DFT results

| crystal | symmetry | theory | volume [Å³/atom] |
|---|---|---|---|
| ZnCdSeS | R3m, #160 | HSE06 | 24.3 |
| vanadium antimonate (VSbO4) | I41md, #109 | r2SCAN+U | 11.0 |